| compound | space group | system | theory | remark | result |
|---|---|---|---|---|---|
| MnScSi (100) surface | #129 | 7.5 Å film | r²SCAN | doubtful: it includes the strain energy of another functional's geometry | surface energy 1.93 J/m² |
| Al6Ru5 | #12 | neutral interstitial Ru, 33-atom cell, Al-rich | MACE-MPA-0 (machine-learned potential) | - | defect formation energy -0.03 eV |
| PbHfCa2O6 | #14 | - | HSE06 | - | computed widest gap near the Fermi level 3.902 eV; computed gap between filled and empty levels 3.902 eV |
| In2Ag6Au3 | #12 | - | PET-OMAD-S (machine-learned potential) | - | lowest optical phonon at the zone centre (negative if imaginary) 42.04 cm⁻¹ |
| ZrNiSi2 | Cmcm | Cu substituting for Ni, 1 in 8 | HISS | - | density of states within about 0.4 eV of the Fermi level 0.198 states/eV per atom |
| ferric fluoride (FeF3) | #141 | Pb substituting for Fe, 1 in 8 | r²SCAN | doubtful: two programs disagree under PBEsol | mean distance from the doped site to its 6 nearest neighbours 2.223 Å; change in volume per atom 5.709 % |
| CuRh2Sr3 | #167 | neutral interstitial Cu, 24-atom cell, from the pure elements | SevenNet-0 (machine-learned potential) | - | defect formation energy 0.47 eV |
| AlWNbTi (110) surface | #99 | 11.5 Å film | r²SCAN | - | density of states within about 0.2 eV of the Fermi level 0.683 states/eV per atom |
| ordered MoSe0.5Te1.5 | #10 | two-dimensional (2D) nanosheet, 1 layer | HSE06 | doubtful | electron affinity 3.56 eV |
| Ag2HfCl6 | - | Pb substituting for Ag in a sheet, 1 in 8 | PBEsol | doubtful | net spin moment of the cell 0.500 μB; largest spin moment on one atom 0.064 μB |
| MnMgO2 | #11 | neutral Mn-on-Mg antisite (site 2 of 2), 32-atom cell | HSE06 | - | computed widest gap near the Fermi level 3.152 eV; computed gap between filled and empty levels 3.152 eV; net spin moment of the cell 5 μB; largest spin moment on one atom 4.523 μB |
| Nb5SnGe2 | Fmmm | neutral Sn interstitial, 32-atom cell, from the pure elements | PET-OMAD-S (machine-learned potential) | - | defect formation energy 4.48 eV |
| potassium hexafluoroplatinate(V) (KPtF6) | #166 | - | r²SCAN | - | volume 14.7 Å³ per atom |
| SnAg4 (101) surface | #87 | 3.5 Å film | r2SCAN+D3(BJ)+SOC | doubtful: it includes the strain energy of another functional's geometry | surface energy 1.18 J/m² |
| Al10CuCoW4 | #123 | Mo substituting for W (next to 8 Al and 4 Co), 25% Mo | HISS | - | density of states within about 0.4 eV of the Fermi level 0.083 states/eV per atom; spin polarisation near the Fermi level -7.26 %; net spin moment of the cell 2.157 μB; largest spin moment on one atom 2.006 μB |
| ε-FeSi | P213 | Zn substituting for Si, 1 in 16 | optPBE-vdW | doubtful | substitution energy 1.59 eV |
| Co4B6O13 | I-43m | neutral B vacancy, 46-atom cell | HSE12 | not the ground state | computed widest gap near the Fermi level 2.148 eV; computed gap between filled and empty levels 0.505 eV; net spin moment of the cell 27 μB; largest spin moment on one atom 2.846 μB |
| alpha-MgCl2 | R-3m | sheet, 4 layers | rev-vdW-DF2 | - | mean electron mass 0.36 electron masses |
| Pt2FeTa | #123 | Zn substituting for Fe, 1 in 8 | PET-OMat-S (machine-learned potential) | - | substitution energy 0.44 eV |
| hexagonal BaBr2 | P-62m | (10-10) surface, 21.9 Å film | r²SCAN | - | mean distance to the nearest neighbour 3.272 Å; distance between the film's outermost nuclei 21.15 Å; shortest distance between two atoms 3.138 Å |
| Sr4SbTe2Cl | I4/mmm | - | SevenNet-0 (machine-learned potential) | - | lowest optical phonon at the zone centre (negative if imaginary) -43.18 cm⁻¹ |
| Fe3Ti3As2P | #174 | - | HSE06 | - | density of states within about 0.4 eV of the Fermi level 0.327 states/eV per atom |
| Ni2PtSi4 (11-20) surface | #166 | 9.2 Å film | HSE03 | - | computed band gap 0.00 eV |
| ZnHf3O | #63 | - | PBEsol | - | elastic Debye temperature 337.6 K |
| Cr4WTa | #216 | neutral Cr monovacancy, 24-atom cell, from the pure elements | PBEsol | - | defect formation energy 2.27 eV |
| In5GaAl2As8 | Pm | neutral In vacancy (site 1 of 5), 32-atom cell, from the pure elements | PET-OMat-S (machine-learned potential) | - | defect formation energy 3.01 eV |
| LiTlSe2 | I-42d | (110) surface, 4.2 Å film | r²SCAN | - | computed smallest direct gap 1.829 eV |
| uranium disilicide (USi2) | #141 | (100) face, 3.8 Å film | r2SCAN+SOC | - | surface energy 1.82 J/m² |
| SrLaPd2As2 | P-3m1 | - | HSE06 | doubtful: it includes the strain energy of another functional's geometry | energy of formation -1.34 eV per atom |
| double perovskite barium holmium niobate (110) surface | - | 8.9 Å film | PBEsol | - | work function 4.09 eV |
| Ti3Mn2 | P4/mmm | Cd substituting for Mn (site 1 of 2), 1 in 16 | r²SCAN | doubtful: the cells may be in different spin or electronic states, so their differences needn't come from the stated change | density of states within about 0.4 eV of the Fermi level 1.000 states/eV per atom; spin polarisation near the Fermi level -33.27 %; net spin moment of the cell 13.68 μB |
| In2CuPd3 | #123 | - | HSE12s | - | density of states within about 0.2 eV of the Fermi level 0.303 states/eV per atom |